{"compound": "MnWO4", "space_group": "P2/c", "method": "r²SCAN+U, with HSE06's ε∞", "wavenumber of the highest vibrational mode at the Brillouin zone center with TO–LO splitting [1/cm]": 887}
{"compound": "Ca3Mo2O7", "space_group": "Cmc21", "method": "r²SCAN, with PBEsol+U's ε∞", "wavenumber of the highest vibrational mode at the Brillouin zone center with TO–LO splitting [1/cm]": 753}
{"compound": "CoAl₂O₄ spinel", "method": "r²SCAN+U, with HSE06's ε∞", "wavenumber of the highest vibrational mode at the Brillouin zone center with TO–LO splitting [1/cm]": 832}
{"compound": "monoclinic IrSi₇O₁₆", "space_group": "C2, monoclinic", "method": "r²SCAN, with HSE06's ε∞", "wavenumber of the highest vibrational mode at the Brillouin zone center with TO–LO splitting [1/cm]": 1250}
{"compound": "NdFeO3", "space_group": "Pnma", "method": "r²SCAN, with HSE06's ε∞", "wavenumber of the highest vibrational mode at the Brillouin zone center with TO–LO splitting [1/cm]": 662}
{"compound": "marokite (CaMn₂O₄)", "method": "r²SCAN, with HSE06's ε∞", "wavenumber of the highest vibrational mode at the Brillouin zone center with TO–LO splitting [1/cm]": 786}
{"compound": "orthorhombic NiTeO₃", "space_group": "Pnma, orthorhombic", "method": "r²SCAN+U, with HSE06's ε∞", "wavenumber of the highest vibrational mode at the Brillouin zone center with TO–LO splitting [1/cm]": 728}
{"compound": "rhombohedral Nd₆OsO₁₂", "space_group": "R3̄, rhombohedral", "method": "r²SCAN, with HSE06's ε∞", "wavenumber of the highest vibrational mode at the Brillouin zone center with TO–LO splitting [1/cm]": 710}
{"compound": "orthorhombic Ac₃CoO₆", "space_group": "Cmc2₁, orthorhombic", "method": "r²SCAN, with HSE06's ε∞", "wavenumber of the highest vibrational mode at the Brillouin zone center with TO–LO splitting [1/cm]": 645}
{"compound": "Gd2Mo3O12", "space_group": "C2/c", "method": "r²SCAN, with HSE06's ε∞", "wavenumber of the highest vibrational mode at the Brillouin zone center with TO–LO splitting [1/cm]": 963}
{"compound": "orthorhombic Gd₃FeO₆", "space_group": "Cmc2₁, orthorhombic", "method": "r²SCAN, with HSE06's ε∞", "wavenumber of the highest vibrational mode at the Brillouin zone center with TO–LO splitting [1/cm]": 670}